Simulation summary

aqueous cleavage of the Si-O bond of Si(OH)3-OGe(OH)3 (a cluster model of SiGe's oxide) by HF with H3PO4, microsolvated by 3 additional H2O, c(preassociated etchant) = 1 mol/L, associative path by ωB97M-V/SMD//B3LYP-D4 (remark: this method missed its lab check) => G_rel of the reactant complex (RC) at 25 °C, with the infinitely separated reactants set to zero 19.0 kJ/mol, G(TS1) − G(separated reactants) for Si–F bond formation with H transfer at 25 °C 59.5 kJ/mol, ΔG(INT1, adduct) at 25 °C relative to separated reactants 30.5 kJ/mol, free energy of the hydrogen-transfer transition state TS2 with respect to the isolated reactants at 25 °C 31.7 kJ/mol, ΔG(separated reactants → adduct Int2) at 25 °C 18.5 kJ/mol, relative Gibbs energy of TS3 (Si-O scission, 25 °C, separated reactants = 0) 23.8 kJ/mol
an extra Mg atom in amorphous HfO2, Fermi level at mid-gap by r²SCAN+rVV10 on r²SCAN geometries (remark: not checked against measurements; a learned potential made the glass) => q of the most stable charge state 2 e